Simulation summary

YSc5In4 [P4/mmm, tetragonal]; DFT-r2SCAN; NN Sc–In separation 3.11 angstrom; first-neighbor distance r(Y–Y) 3.31 angstrom